First-principles data

When interstitial Si in indium gallium zinc oxide [R3m] (ordered model, charge +4) is calculated with DFT (r2SCAN) (remark: rough, as an atom is too loosely held to be harmonic; its structure depends on the supercell's size), the Si–O stretching force constant for the nearest O atom is 20.1 eV/Å², the Si–O stretching force constant for the 2nd to 3rd nearest O atoms is 18.6 eV/Å² and the Si–O stretching force constant for the 4th nearest O atom is 16.9 eV/Å².